Crystal, Space group, Functional, CBM effective mass [mₑ]
AgInSnS4, Imma, r²SCAN, 0.19
Ce1 Na1 Pb2 Te4, P2/m, r2SCAN+rVV10, 5.90
Ag1 La1 Se3 Sn1, Cmcm, r2SCAN+rVV10, 0.52
half-Heusler TaCoSn, F-43m, r²SCAN, 1.30